First-principles data

| Formula | System | Functional | Zr-O Wiberg bond order (bond to the leaving group) |
|---|---|---|---|
| initial intermediate of the aqueous cleavage of the Zr-O bond in Zr(OH)2F-OZr(OH)3, a cluster model for ZrO2, by H2O2 with its O-O bond intact | 3 further explicit waters, etchant at 1 mol/L, a path on which the metal first binds the new group; at this point: with the bond whole and a new group other than water on the metal | ωB97M-V/SMD//B3LYP-D4 | 0.97 |